Simulation summary

transition-state theory on optB88-vdW//r2SCAN+rVV10 gives bis(ethylcyclopentadienyl)ruthenium adsorbed on bare amorphous HfO2 surface (1.19 nm² cell) (remark: not checked against measurements; crowded by its periodic images; one patch of a glass that a learned potential made) a Arrhenius activation energy of molecular desorption (250 °C) of 1.39 eV, a log10 of the rate constant of molecular desorption in s⁻¹ (150 °C) of 0.9, a log10 of the rate constant of molecular desorption in s⁻¹ (250 °C) of 4.1, a log10 of the rate constant of molecular desorption in s⁻¹ (350 °C) of 6.3 and a log10 of the rate constant of molecular desorption in s⁻¹ (450 °C) of 7.8.